Within HSE06, the complex formed by a lanthanum substitutional on hafnium and a carbon substitutional on oxygen (La_Hf–C_O) in monoclinic hafnium oxide (P21/c, #14) (O site, CN = 4 (Hf), d_avg = 2.20 Å, M = 0 μB (q = -1), 1 μB (q = -2), metastable at q = -1) (remark: a lower electronic state was found; such values missed their lab check) is found to have a reorganization energy in charge state -1, from the optimized geometry of charge state -2 of 0.85 eV, a dimensionless Huang–Rhys coupling constant S for the defect relaxing in charge state -1 from its charge -2 geometry of 25, a ħω_eff, charge state q = -1, along the -1/-2 configuration coordinate of 27 meV, a reorganization energy in charge state -2, from the optimized geometry of charge state -1 of 0.86 eV, a dimensionless Huang–Rhys coupling constant S for the defect relaxing in charge state -2 from its charge -1 geometry of 25 and a ħω_eff, charge state q = -2, along the -1/-2 configuration coordinate of 27 meV.
A molybdenum substitutional on aluminum (Mo_Al) in corundum (alumina) (spin magnetic moments of 0 and 1 μB in charge states -3 and -4, respectively, metastable in charge state -3) was studied in DD-r2SCAN (remark: a lower electronic state was found; an unsure charge correction; such values missed their lab check), where its reorganization energy in charge state -3, from the optimized geometry of charge state -4 equals 1.12 eV, its dimensionless Huang–Rhys coupling constant S for the defect relaxing in charge state -3 from its charge -4 geometry equals 15, its ħω_eff, charge state q = -3, along the -3/-4 configuration coordinate equals 65 meV, its reorganization energy in charge state -4, from the optimized geometry of charge state -3 equals 1.12 eV, its dimensionless Huang–Rhys coupling constant S for the defect relaxing in charge state -4 from its charge -3 geometry equals 15 and its ħω_eff, charge state q = -4, along the -3/-4 configuration coordinate equals 65 meV.
The band of the C-H stretch of CH3 bonded to two Rh (the lower in wavenumber of 2 such; one mode per cell) at the reacting site after the step AlMe3 → AlMe2* + Me* on Rh(111) (clean) (1.0 nm² supercell) was studied in PBEsol (remark: the product may have lower forms), where its average length of the bonds undergoing the stretching vibration equals 1.195 Å.
Ge on Hf's site in Hf (P63/mmc) was studied in r²SCAN, where its Ge site moment, m(Ge) equals 0 μB, its Ω_rel equals -9.4 Å³ and its minimum Ge-Hf distance equals 3.06 Å.